Simulation summary

Formula, Space group, Method, Remark, Result
Fr3Cs3H2Br4, C2/m, PBEsol, doubtful, hole effective mass mh* harmonically averaged over directions 6.913 m_e
tetragonal Mg₄GeSe₅, I4/m, PBEsol, -, hole effective mass mh* harmonically averaged over directions 0.217 m_e; GH 41.95 GPa; E_VRH 103.6 GPa; highest zone-center phonon frequency of the computed cell 235.6 cm^-1; ν_VRH 0.234; polycrystalline longitudinal sound velocity 5.157 km s⁻¹
tetragonal Ag₂GaAlO₄, I4̄, PBEsol, doubtful: the gap is so narrow that the bands may be inverted, hole effective mass mh* harmonically averaged over directions 2.501 m_e
Ga2AlAsSe2S, Cm, MS2, -, hole effective mass mh* harmonically averaged over directions 0.613 m_e; Ga₂AlAsSe₃–Ga₂AlAsS₃ mixing energy (Cm endmembers as reference) -9.198 meV/atom
rhombohedral Mg₄SSeTe₂, R3m, LDA, -, hole effective mass mh* harmonically averaged over directions 0.469 m_e
monoclinic CaInLiS₃, C2/m, r2SCAN+rVV10, doubtful, hole effective mass mh* harmonically averaged over directions 0.905 m_e
CdZn3O4, P-43m, PBEsol, doubtful: the gap is so narrow that the bands may be inverted, hole effective mass mh* harmonically averaged over directions 0.175 m_e
rhombohedral Hf₃S₃Se₂Te, R3, r2SCAN+D3(BJ), -, hole effective mass mh* harmonically averaged over directions 0.289 m_e
monoclinic Mg₄Hg₂Se₄TeS, Cm, r2SCAN, doubtful, hole effective mass mh* harmonically averaged over directions 0.345 m_e
orthorhombic La₄Te₃SeCl₄, Fmm2, rVV10, -, hole effective mass mh* harmonically averaged over directions 0.470 m_e; highest zone-center phonon frequency of the computed cell 206.2 cm^-1
monoclinic CuAlSSe, Cc, rSCAN, -, hole effective mass mh* harmonically averaged over directions 0.595 m_e
hexagonal NaBeP, P6̄m2, mTASK, -, hole effective mass mh* harmonically averaged over directions 0.428 m_e